* tungsten (W) (Im-3m, no. 229), in shear on (110) along [1-10], other stresses relaxed: r²SCAN change in volume when sheared to 1.4% strain 0.0 %, change in volume when sheared to 3.5% strain 0.0 %, change in volume when sheared to 7% strain 0.2 %, change in volume when sheared to 10.5% strain 0.4 %, change in volume when sheared to 14% strain 0.7 %, change in volume when sheared to 15.8% strain 0.9 %
* tantalum nitride (TaN) (P-6m2, no. 187), WC-type structure, under a constant hydrostatic pressure of 4 GPa, in tension along [2-1-10], other stresses relaxed, stress and strain counted from the hydrostatic state: r²SCAN volumetric strain at a tensile strain of 1% 0.6 %, volumetric strain at a tensile strain of 2.5% 1.5 %, volumetric strain at a tensile strain of 5% 3.0 %, volumetric strain at a tensile strain of 7.5% 4.4 %, volumetric strain at a tensile strain of 10% 5.8 %, volumetric strain at a tensile strain of 12.5% 7.3 %
* AlN (P63mc), wurtzite structure, in shear on (11-22) along [11-2-3], other stresses relaxed: r²SCAN change in volume when sheared to 1.4% strain -0.1 %, change in volume when sheared to 3.5% strain -0.2 %, change in volume when sheared to 7% strain -0.4 %, change in volume when sheared to 10.5% strain -0.9 %, change in volume when sheared to 12.2% strain -1.3 %, change in volume when sheared to 14% strain -1.7 %
* molybdenum (Mo) (Im-3m, no. 229), in tension along [111], other stresses relaxed: r²SCAN volumetric strain at a tensile strain of 15% 5.4 %, volumetric strain at a tensile strain of 17.5% 6.5 %, volumetric strain at a tensile strain of 20% 7.4 %
* tantalum (Ta) (Im-3m, no. 229), in tension along [210], other stresses relaxed: r²SCAN volumetric strain at a tensile strain of 1% 0.3 %, volumetric strain at a tensile strain of 2.5% 0.7 %, volumetric strain at a tensile strain of 5% 1.5 %, volumetric strain at a tensile strain of 7.5% 2.3 %, volumetric strain at a tensile strain of 10% 2.9 %, volumetric strain at a tensile strain of 12.5% 3.8 %
* gallium arsenide (GaAs) (F-43m, no. 216), in uniaxial strain normal to (100), lateral lattice held: r²SCAN volumetric strain at a tensile strain of 18% 18.0 %, volumetric strain at a tensile strain of 21% 21.0 %, volumetric strain at a tensile strain of 24% 24.0 %, volumetric strain at a tensile strain of 27% 27.0 %, volumetric strain at a tensile strain of 30% 30.0 %, volumetric strain at a tensile strain of 33% 33.0 %
* HfO2 (P21/c), baddeleyite structure, axes a < b < c, β = 100°, in tension along [010], other stresses relaxed: r²SCAN volumetric strain at a tensile strain of 10.9% 3.6 %, volumetric strain at a tensile strain of 11.2% 4.0 %, volumetric strain at a tensile strain of 11.6% 4.4 %
* copper (Cu) (Fm-3m, no. 225), in shear on (111) along [11-2], other stresses relaxed: r²SCAN change in volume when sheared to 15.8% strain 0.3 %, change in volume when sheared to 17.5% strain 0.4 %